- trigonal GaCoSrO6 (P312): DFT (PBEsol) (remark: doubtful: two programs disagree under PBEsol) net magnetization 0.44 μB per atom
- TiCr2AlC2 (P63/mmc), +2% uniaxial strain along [0001]: PBEsol+DMFT maximum dynamically screened moment of a d shell in the paramagnetic state 0.548 μB, max. d-shell μ_inst 1.987 μB, quasiparticle mass enhancement factor m*/mb 1.541